## Hf3TiZr4O4 in P3m1
r2SCAN results
formation enthalpy: -1.9 eV/atom